Simulation summary

Laves phase CsBi2 [Fd-3m]; r²SCAN (remark: doubtful: the k-mesh, or the interpolation on it, may be too coarse); DOS within ~0.2 eV of E_F: 0.718 states/eV per atom
TaVS8 [P422]; MS2 (remark: doubtful: it includes the strain energy of another functional's geometry); E_f: -0.53 eV per atom